Simulation summary

Q: What does PET-OMat-S+D3(BJ) (machine-learned potential) give for ordered Rb0.5K0.5Br0.5I0.5 [P4/mmm, tetragonal] ((110) in-plane biaxial strain of -0.8%)?
A: The volume per atom is 41.8 Å³ per atom.

Task: estimate the MACE-MPA-0 (machine-learned potential) result for Ni2YMg [P63/mmc, hexagonal] (remark: without LO-TO splitting).
Answer: highest-frequency Γ mode without LO–TO splitting 281 cm-1